Calculated properties

Formula  Symmetry  System  Method  Remark  Substitution energy [eV]
Sr2CrNbO6  C2/m  S_O (5-fold site), 1/18 substitution  HSE  not the ground state; doubtful: it includes the strain energy of another functional's geometry  4.16
LaCuO3  Ama2  Zr_La, 1/8 substitution  PET-OMat-S+D3(BJ) (machine-learned potential)  -  -0.80
Sr2SnO4  Cmce  Cu substituting for Sn, 1 in 4  HSE  -  5.92
PdNi3GeSi3  R3  Au_Pd, 1/4 substitution  r²SCAN  -  2.16
In3PAs2  P21  Sn_In (site 2 of 3), 1/12 substitution  PET-MAD-S 1.6+D3(BJ) (machine-learned potential)  -  0.63
Pd12In3Sn  P4/mmm  Hg_In (site 1 of 2), 1/6 substitution  SG4  -  1.30
Zr5Si3  Fmmm  W_Zr (14-fold site), 1/20 substitution  r2SCAN+SOC  -  0.55
Hg3Se2Cl2  I213  As_Se, 1/8 substitution  r²SCAN  doubtful: it includes the strain energy of another functional's geometry  1.53
Hf2CoNiSi2  R3m  Sb_Si (next to 3 Co and 1 Ni), 1/8 substitution  HSE  doubtful: it includes the strain energy of another functional's geometry  -0.59
PbSe2  I4/mcm  Hf substituting for Pb, 1 in 8  GGA-PBEsol  doubtful  -1.47
Y3Pd2  R-3  Zr_Y (10-fold site), 1/18 substitution  MACE-MPA-0 (machine-learned potential)  -  0.66
IrNi  R-3m  Au_Ni, 1/16 substitution  mBEEF  doubtful: it includes the strain energy of another functional's geometry  1.05
Ra2ZrSnO6  Fm-3m  Rb_Ra, 1/8 substitution  DFT-LDA  doubtful: it includes the strain energy of another functional's geometry  4.28
CrFe3Sb4  P-3m1  In substituting for Sb (next to 3 Cr and 3 Fe), 1 in 16  PET-OMat-S (machine-learned potential)  -  0.88
Cu3Sn  P63/mmc  Ca_Sn, 1/6 substitution  GGA-PBEsol  doubtful  0.40
orthorhombic perovskite SrZrO3  Pnma  Ta_Zr, 1/8 substitution  optB88-vdW  doubtful: it includes the strain energy of another functional's geometry  2.37